Simulation summary

Mg4MnO5 (R-3m) was studied in r2SCAN+U, where its net moment equals 0.00 μB per atom.